Computed values

Formula, Space group, Theory, Remark, ZnO–CuO mixing energy (Fm-3m endmembers as reference) [meV/atom]
ZnCuO2, P4/mmm, r2SCAN, doubtful: it includes the strain energy of another functional's geometry, -0.481
cubic ZnCu3O4, Pm-3m, PBEsol, doubtful: the cell and its end members may not have kept one structure, 1.396